Simulation summary

SiO2 (C2/m) by DD-RSH-CAM -> computed widest gap near the Fermi level 11.44 eV, computed gap between filled and empty levels 11.44 eV; vs experiment: SiO2 (amorphous, fused silica): band gap 8.9 eV